Simulation summary

Q: What does LDA give for a two-dimensional crystal of Hf2S3Se3Ta (space group R3) (thickness 1 layer)?
A: The average DOS within approximately ±0.2 eV of the Fermi level is 0.446 states/eV per atom.

Q: What does r2SCAN give for In2Al (space group Fddd)?
A: The cell parameter a is 5.692 Å, the b-axis length is 9.461 Å and the lattice parameter c is 20.82 Å.

Task: estimate the r2SCAN result for V substituting for Mo in TiMoSi3C5 (space group P3m1) (1 in 4).
Answer: average DOS within approximately ±0.4 eV of the Fermi level 0.272 states/eV per atom

Task: estimate the r2SCAN result for GeN2Zn(11-20) surface (space group R3m) (film thickness 8.0 Å).
Answer: E_vac − E_CBM 4.96 eV

Q: What does r2SCAN give for Fe-site Mn in Ba2FeO6Ru (space group Fm-3m) (1 out of 4) (remark: not the ground state)?
A: The average DOS within approximately ±0.4 eV of the Fermi level is 0.153 states/eV per atom, the spin polarization near the Fermi level is 8.05 %, the total magnetic moment per cell is 30.14 μB and the maximum site-projected spin moment is 4.001 μB.

Q: What does PBEsol give for Ga2Hf6Pd(10-10) surface (space group P-62m) (film thickness 20.2 Å)?
A: The average DOS within approximately ±0.2 eV of the Fermi level is 1.014 states/eV per atom.

Task: estimate the LAK result for MoO6W (space group Pm) (remark: doubtful: it includes the strain energy of another functional's geometry).
Answer: enthalpy of formation -2.25 eV/atom

Task: estimate the r2SCAN result for O8Rb2Se2Sr (space group R-3m).
Answer: calculated band gap E_g 4.65 eV

Q: What does HSE06 give for a (010)-oriented slab of Co2Ge3 (~10 Å thick)?
A: The calculated band gap E_g is 0.00 eV.

Q: What does r2SCAN give for Fe-site Sb in L21 AlCo2Fe (1 out of 8)?
A: The total magnetic moment per cell is 37.03 μB and the maximum site-projected spin moment is 2.990 μB.

Task: estimate the r2SCAN result for Al6CoCu3(11-20) surface (space group P3m1) (film thickness 4.1 Å).
Answer: average nearest-neighbour interatomic distance 2.424 Å, distance between the top and bottom atomic planes of the slab 2.228 Å and shortest interatomic distance 2.338 Å

Q: What does HSE06 give for HfPt2(110) surface (space group I4/mmm) (film thickness 12.1 Å)?
A: The WF is 4.40 eV.

Q: What does r2SCAN give for neutral Fe on the Ir site in Fe7Ir (space group I4/mmm) (supercell of 32 atoms, under iron-rich conditions)?
A: The E_form is 0.01 eV.

Q: What does HISS give for Al3Au7 (space group P6_3mc)?
A: The average DOS within approximately ±0.4 eV of the Fermi level is 0.227 states/eV per atom.

Task: estimate the rev-vdW-DF2 result for Zn-site In (next to 4 Hf, 4 Y and 3 Zn) in Hf3Y2Zn2 (space group R3m) (1 out of 8).
Answer: average DOS within approximately ±0.4 eV of the Fermi level 0.752 states/eV per atom

Q: What does PBEsol+DMFT give for Ni2Te2Y7 (space group Imm2)?
A: The calculated band gap E_g is 0.00 eV.

Q: What does PBEsol give for CCr2Ga (space group R3m)?
A: The elastic stiffness c13 is 131.1 GPa, the elastic stiffness c33 is 377.7 GPa, the elastic stiffness c44 is 146.7 GPa, the Poisson's ratio ν_H in the Hill approximation is 0.226, the polycrystalline P-wave velocity is 7.404 km s⁻¹ and the polycrystalline transverse sound velocity is 4.406 km s⁻¹.

Q: What does r2SCAN+rVV10 give for neutral C on the N site in C2Mo3N2Zr (space group C2/m) (supercell of 32 atoms)?
A: The average DOS within approximately ±0.4 eV of the Fermi level is 0.314 states/eV per atom.

Task: estimate the optPBE-vdW result for Ba2In4SnZn3 (space group P-4m2).
Answer: average DOS within approximately ±0.4 eV of the Fermi level 0.383 states/eV per atom

Task: estimate the r2SCAN result for vanadium-site Nb in Si6TiV2 (space group C222) (1 out of 8).
Answer: average DOS within approximately ±0.4 eV of the Fermi level 0.340 states/eV per atom

Q: What does r2SCAN give for a neutral interstitial O atom in C6NbTi5 (space group P-3m1) (supercell of 48 atoms)?
A: The maximum host-atom displacement is 0.231 Å.

Q: What does SOGGA give for the (110) surface of RhPt4 (space group I4/m) (4.4 Å film)?
A: The WF is 5.51 eV.

Q: What does PBEsol give for Cr3Mn3RuV (space group Pmmm) (remark: doubtful: the cell and its end members may not have kept one structure)?
A: The V4Cr3Ru–Mn4Cr3Ru mixing energy (Pmmm endmembers as reference) is 11.13 meV per atom.

Q: What does SG4 give for LaS6Y3(010) surface (space group P2_1/m) (film thickness 7.9 Å) (remark: doubtful: it includes the strain energy of another functional's geometry)?
A: The surface energy σ is 0.81 J/m2.